DFT results

Within r²SCAN, tetragonal Mg12In3Bi (P4/mmm, No. 123) is found to have an a of 4.475 angstrom and a unit-cell parameter c of 18.06 angstrom.

Within HSE06, Ti6CSb2 (Fm-3m) (remark: doubtful: it includes the strain energy of another functional's geometry) is found to have an E_f of -0.6 eV atom⁻¹.

The (100) surface of BaCuSn (P4/nmm) (11.7 Å film) was studied in LDA, where its work function φ equals 2.6 eV.

Within HISS, the (001) tetragonal BaAg4As2 surface (P4_2/mnm, No. 136) (film 10.7 angstroms in thickness) is found to have a calculated band-gap energy of 0.0 eV.

Within GGA-PBEsol, monoclinic Fe3Pt5 (P2/m, No. 10) is found to have an a of 5.384 angstrom, a b-axis length of 3.819 angstrom and a unit-cell parameter c of 5.398 angstrom.

Within r2SCAN+SOC, tetragonal Sc2Ga2Al (P4/mbm, No. 127) is found to have an average DOS within approximately ±0.4 eV of the Fermi level of 0.449 states/eV per atom.

Within PET-MAD-S 1.6 (machine-learned potential), a neutral native Ba interstitial in monoclinic BaAgAuS2 (C2/m, No. 12) (30-site supercell, all Δμ = 0 relative to the elemental phases) is found to have a ΔE_f of 0.4 eV.

Within r²SCAN, Ba3SrCa2Tc2O12 (P-4) is found to have an average DOS within approximately ±0.4 eV of the Fermi level of 0.544 states/eV per atom and an enthalpy of mixing ΔH_mix from the I4/m end members Ba2CaTcO6 and Sr2CaTcO6 of 7.215 meV atom⁻¹.

A neutral O vacancy (site 2 of 2) in rhombohedral Sc2PbZrO6 (R3, No. 146) (30-site supercell, all Δμ = 0 relative to the elemental phases) was studied in r²SCAN, where its ΔE_f equals 5.8 eV.

Within rMS-RPBEl, cubic NbRu2Al (Fm-3m, No. 225) is found to have an average DOS within approximately ±0.4 eV of the Fermi level of 0.086 states/eV per atom.

hexagonal MgGdAg (P-62m, No. 189) was studied in SevenNet-0 (machine-learned potential) (remark: not the ground state), where its C44 equals 19.59 GPa, its Poisson's ratio (Hill) equals 0.397, its longitudinal wave speed c_L in a polycrystal equals 3.229 km/s, its transverse sound velocity v_t of the polycrystalline aggregate equals 1.337 km/s and its Θ_D (elastic) equals 155.4 K.

Within GGA-PBEsol, a neutral Cu vacancy in Pd5Au2Cu (Pbam) (32-atom cell) is found to have an average DOS within approximately ±0.4 eV of the Fermi level of 1.151 states/eV per atom.

A neutral Na vacancy (4-fold site) in Na2MgAlF7 (Imma) (44-atom cell) was studied in r²SCAN, where its total spin magnetic moment of the cell equals 1 μB and its largest atomic spin magnetic moment equals 0.099 μB.

Within r2SCAN+D3(BJ), triclinic Sr2IrPdO6 (P-1, No. 2) is found to have an average DOS within approximately ±0.4 eV of the Fermi level of 0.178 states/eV per atom, a spin polarization near E_F of -18.28 % and a largest atomic spin magnetic moment of 1.213 μB.

The (101) surface of Sc2Cu2Bi (P4/mbm) (10.0 Å film) was studied in r²SCAN, where its surface formation energy equals 1.3 J/m2.

A neutral Cu vacancy in Ag8Cu (P-3m1) (36-atom cell, Ag-rich) was studied in optPBE-vdW (remark: doubtful: it includes the strain energy of another functional's geometry), where its ΔE_f equals 0.9 eV.

A neutral Al vacancy (next to 4 As) in monoclinic Al5As3Se3 (Pm, No. 6) (cell size N_atoms = 33) was studied in RS-DDH (remark: doubtful: the moment doesn't fit the electron count, so bands are partly filled on this k-mesh), where its calculated max. energy gap near E_F equals 1.387 eV, its calculated energy of the lowest unoccupied state relative to the highest occupied state equals 0.000 eV, its total spin magnetic moment of the cell equals 2 μB and its largest atomic spin magnetic moment equals 0.269 μB.

Within r2SCAN+SOC, the (100) tetragonal LaTaGe surface (P4/nmm, No. 129) (film 4.0 angstroms in thickness) (remark: doubtful: it includes the strain energy of another functional's geometry) is found to have a surface formation energy of 1.6 J/m2.

hexagonal Ni3Co (P6_3/mmc, No. 194) was studied in GGA-PBEsol, where its average DOS within approximately ±0.4 eV of the Fermi level equals 1.377 states/eV per atom, its spin polarization near E_F equals -73.16 %, its VRH shear modulus G equals 91.93 GPa, its aggregate Young's modulus Y (VRH) equals 243.8 GPa, its C11 equals 384.6 GPa and its C12 equals 180.4 GPa.

Within LDA, the (001) tetragonal CaMg4Pd2 surface (P4_2/mnm, No. 136) (film 11.0 angstroms in thickness) is found to have a work function φ of 3.9 eV.

A Pb substitutional on vanadium in tetragonal MgV2O4 (I4_1/amd, No. 141) (substituted fraction x = 1/8) was studied in r²SCAN (remark: doubtful: the reference from which the result counts may be unsound), where its ΔE_sub equals 5.3 eV.

The (11-20) surface of CoAg3Cu2 (P3m1) (5.4 Å film) was studied in GGA-PBEsol (remark: doubtful), where its spin polarization near E_F equals -36.65 %.

A Cd substitutional on W in inverse trirutile WV2O6 (substituted fraction x = 1/4) was studied in HSE06 (remark: doubtful: the cell isn't fully relaxed), where its average DOS within approximately ±0.4 eV of the Fermi level equals 0.051 states/eV per atom, its spin polarization near E_F equals 99.99 %, its total spin magnetic moment of the cell equals 12 μB and its largest atomic spin magnetic moment equals 1.641 μB.

the (001) tetragonal PtAu4Ag4 surface (I4/mmm, No. 139) (film 6.2 angstroms in thickness) was studied in PET-OMAD-S (machine-learned potential), where its surface formation energy equals 1.3 J/m2.

Within r²SCAN, a Bi substitutional on Ge (4-fold site) in orthorhombic Ba2AuIn4Ge3 (C222, No. 21) (substituted fraction x = 1/9) is found to have an a of 7.124 angstrom, a b-axis length of 7.140 angstrom, a unit-cell parameter c of 10.81 angstrom, an average distance from the impurity site to the 4 nearest atoms of 3.030 angstrom and an atomic volume change ΔΩ/Ω_0 of 1.990 %.

Within rVV10, a sheet of trigonal boron monoselenide (P-3m1, No. 164) (number of layers: 2) is found to have a CBM effective mass of 0.33 m0.

Within PET-OMAD-S (machine-learned potential), tetragonal PdAu2In (I-4m2, No. 119) is found to have a C44 of 34.14 GPa, a Poisson's ratio (Hill) of 0.411, a longitudinal wave speed c_L in a polycrystal of 3.493 km/s, a transverse sound velocity v_t of the polycrystalline aggregate of 1.360 km/s and a Θ_D (elastic) of 178.7 K.

A Mn substitutional on Ta in cubic Ta3Ir (Pm-3n, No. 223) (substituted fraction x = 1/24) was studied in PBEsol+DMFT, where its largest lasting magnetic moment of any d shell in the paramagnetic regime equals 1.915 μB and its maximum instantaneous local moment of a d shell equals 2.642 μB.

A Re substitutional on Nb in D022 NbPd3 (I4/mmm, No. 139) (substituted fraction x = 1/9) was studied in MACE-MPA-0 (machine-learned potential), where its ΔE_sub equals 2.4 eV.

A Bi substitutional on Ta (6-fold site) in ε-tantalum(III) nitride (P-62m, No. 189) (substituted fraction x = 1/18) was studied in r²SCAN (remark: doubtful: two programs disagree under PBEsol), where its ΔE_sub equals 7.8 eV.

Ti3NbCo4Cu2 (Amm2) was studied in r²SCAN, where its average distance from Nb to its 6 nearest neighbors equals 2.489 angstrom.

monoclinic SnPt11Al4 (Pm, No. 6) (widely separated impurity pair) was studied in HSE06 (remark: doubtful: it includes the strain energy of another functional's geometry), where its pair interaction energy (negative = attractive) equals 0.595 eV.